Al ad-cluster of 6 atoms on Ir(111), no reaction with the surface / PBEsol (remark: the same calculation in r2SCAN+rVV10 missed its lab check) / energy of the heaped or upright form less the flat-lying form: 1.89 eV
amorphous In-Ga oxide (In:Ga = 1:5), Ga atom (bonded to 4 O; 3.94 Å from the defect) at an O vacancy (charge 0; the missing O was bonded to 1 In and 3 Ga; nearest metals Ga at 1.3 Å, In at 2.2 Å, Ga at 2.4 Å, Ga at 3.0 Å and In at 3.5 Å) / r2SCAN (remark: such values missed their lab check; a learned potential made the glass) / quadrupole coupling C_Q of ⁷¹Ga: 23.1 MHz / field-gradient asymmetry η: 0.32
gas-phase reaction SnCl3(NEt2) → SnCl3(NHEt) + C2H4 / PBE0-D3(BJ) (remark: not checked against measurements) / reaction enthalpy at 298 K: 92.4 kJ/mol / reaction entropy at 298 K and 1 bar: 168 J/(mol K)
gas-phase reaction GaCl3(NMe3) → GaCl3 + NMe3 / PBE0-D3(BJ) / Ga-N distance to the leaving ligand in the reactant: 2.059 Å / total Wiberg-Mayer bond order to the leaving ligand: 0.45 / relaxed force constant of the bond that breaks: 132 N/m / Bader charge on the leaving ligand in the reactant: 0.17 e / electronic dissociation energy to unrelaxed fragments: 210 kJ/mol